At the r2SCAN+U level, Ba2LaCo2TaO8 (space group P2/m) shows a shortest Ta–O distance of 1.95 angstrom, a shortest Co–O distance of 2.00 angstrom, a shortest La–O distance of 2.53 angstrom and a shortest Ba–O distance of 2.84 angstrom.
At the DFT (r2SCAN) level, RbCOF3 (space group P21/c) shows a shortest C–O distance of 1.22 angstrom, a shortest C–F distance of 1.40 angstrom and a shortest Rb–O distance of 2.87 angstrom.
At the r2SCAN+rVV10 level, C2H4K2N8O2 (space group P21/c) shows a shortest O–H distance of 0.99 angstrom, a nearest-neighbour N–N distance of 1.31 angstrom, a shortest C–N distance of 1.34 angstrom and a shortest K–O distance of 2.74 angstrom.
According to r2SCAN+rVV10, Pb2PuI6 (space group C2/m) has a shortest Pu–I distance of 3.21 angstrom and a shortest Pb–I distance of 3.24 angstrom.
At the DFT (r2SCAN) level, Hf1 Sc7 Zr4 (space group P2/m, no. 10) shows a shortest Sc–Zr distance of 2.86 angstrom, a nearest-neighbour Zr–Zr distance of 2.87 angstrom, a nearest-neighbour Sc–Sc distance of 2.95 angstrom and a shortest Sc–Hf distance of 3.19 angstrom.
According to DFT (r2SCAN), Co1 Mo1 Ti2 (space group Fm-3m, no. 225) has a shortest Ti–Co distance of 2.64 angstrom and a shortest Ti–Mo distance of 2.64 angstrom.
At the r2SCAN+rVV10 level, Ba1 Rb2 Sb2 Sn1 (space group Pmc21, no. 26) shows a shortest Sn–Sb distance of 2.88 angstrom, a shortest Ba–Sb distance of 3.41 angstrom and a shortest Rb–Sb distance of 3.63 angstrom.
At the DFT (r2SCAN) level, Ga1 S4 Ti2 (space group Fd-3m, no. 227) shows a shortest Ga–S distance of 2.30 angstrom and a shortest Ti–S distance of 2.49 angstrom.